Simulation summary

crystal	space group	system	functional	computed band gap Eg [eV]
Na2LiCo3O6(100)	C2/m	18.9 Å film	GGA-PBE	0.60
KO4Cl	-	(001) film, about 7 Å thick, with S for the outermost O	RPBE	2.19